At the r2SCAN+U level, MoGaNa₂F₈ in Cmmm, orthorhombic shows a μ_Mo of 1.69 μB.
According to r2SCAN, Fe₆CrGe in P4/mmm, tetragonal has a μ_Cr of -2.50 μB and a μ_Ge of -0.07 μB.
According to r2SCAN+rVV10, U₃PbRb₂S₈ in R3m, rhombohedral has a μ_U of 1.90 μB.
According to r2SCAN, D03-ordered CoFe₃ has a μ_Co of 1.95 μB.
At the r2SCAN level, Ir₄RuCo₃ in P4/mmm, tetragonal shows a μ_Ru of -0.21 μB.
According to r2SCAN, HfTaFe4 in F-43m has a μ_Hf of -0.43 μB, a μ_Ta of -0.68 μB and a μ_Fe of 2.39 μB.
According to r2SCAN, CoMn₃B₄ in Pm, monoclinic has a μ_Co of 0.57 μB.
At the r2SCAN level, In₅Sc₂La₂Ca in P4/mbm, tetragonal shows a μ_La of 0.13 μB and a μ_Sc of 0.20 μB.
According to r2SCAN+U, Ni₇GdO₁₂ in Im3̄, cubic has a μ_Gd of 6.94 μB and a μ_O of -0.10 μB.
At the r2SCAN level, Pd₂LaO₄ in I4₁/a, tetragonal shows a μ_Pd of 0.13 μB and a μ_O of 0.04 μB.
According to r2SCAN+rVV10, Ba6PdIn in C2/m has a μ_In of 0.23 μB.
At the r2SCAN+U level, MoLiNa₂Cl₆ in R3, rhombohedral shows a μ_Mo of 2.17 μB.
At the r2SCAN level, CoRh4Pt in P4/mmm shows a μ_Co of 2.22 μB.
At the r2SCAN level, MoFeNiRh in I-4m2 shows a μ_Mo of -0.37 μB, a μ_Fe of 2.86 μB, a μ_Ni of 0.23 μB and a μ_Rh of 0.13 μB.
According to r2SCAN, Li8LuO6 in R-3 has a μ_Lu of 0.12 μB and a μ_O of 0.14 μB.
At the r2SCAN level, Al₂Ni₉Ti in P4/mmm, tetragonal shows a μ_Ti of -0.11 μB.
According to r2SCAN+U, NpSrBr₆ in R3̄, rhombohedral has a μ_Np of 2.99 μB.
At the r2SCAN+U level, RbPb2PuCl8 in P-1 shows a μ_Pu of 4.72 μB.
According to r2SCAN, FeNp2N3 in Immm has a μ_Fe of -2.21 μB and a μ_Np of 2.88 μB.
According to r2SCAN, PdRhVS4 in Imma has a μ_Pd of -0.08 μB, a μ_Rh of 0.13 μB and a μ_V of 1.42 μB.
According to r2SCAN, Pt₆NiFe in P4/mmm, tetragonal has a μ_Fe of 3.53 μB and a μ_Ni of 0.91 μB.
According to r2SCAN+U, cesium hexafluorouranate(V) in R3̄, rhombohedral has a μ_U of 0.88 μB.
At the r2SCAN level, Ni₄Co in I4/m, tetragonal shows a μ_Co of 2.01 μB and a μ_Ni of 0.79 μB.
According to r2SCAN, Co₂TaZr in Amm2, orthorhombic has a μ_Zr of -0.06 μB and a μ_Ta of 0.10 μB.
According to r2SCAN, NpSrRb₂O₄ in P2/m, monoclinic has a μ_Np of 2.57 μB.
At the r2SCAN level, MnTcSrP₂ in I4̄m2, tetragonal shows a μ_Sr of -0.03 μB, a μ_Tc of -0.08 μB, a μ_Mn of 3.03 μB and a μ_P of -0.05 μB.
According to r2SCAN+U, brannerite-type MnV2O6 in C2/m has a μ_Mn of 4.10 μB and a μ_V of 0.14 μB.
According to r2SCAN, Y₈Sr in Fmmm, orthorhombic has a μ_Sr of 0.18 μB.
At the r2SCAN+U level, AgNiF3 in R-3 shows a μ_Ni of 1.74 μB and a μ_F of 0.06 μB.
At the r2SCAN+rVV10 level, CsPdNpSe3 in Cmcm shows a μ_Pd of -0.33 μB and a μ_Np of 3.12 μB.
At the r2SCAN+U+rVV10 level, VTl₂CsCl₆ in R3̄, rhombohedral shows a μ_V of 1.76 μB.
According to r2SCAN+U, NpFr₄F₁₀ in I4/m, tetragonal has a μ_Np of 1.01 μB.